Computed values

HISS gives the (110) surface of PdAu3Al in C2/m (11.4 Å film) a DOS near E_F (about ±0.2 eV) of 0.234 states/eV per atom.
r2SCAN predicts that V2RhPt3(110) in Pmm2 (8.7 Å thick film) has a DOS near E_F (about ±0.2 eV) of 1.019 states/eV per atom.
r2SCAN+SOC gives Ag3Te in P63/mmc a DOS near E_F (about ±0.2 eV) of 0.151 states/eV per atom.
PBEsol gives Ti6Al2C(111) in Fm-3m (9.4 Å thick film) a DOS near E_F (about ±0.2 eV) of 1.300 states/eV per atom, a DOS spin polarization near E_F of 18.35 % and a highest spin magnetic moment among all atomic sites of 0.334 Bohr magnetons.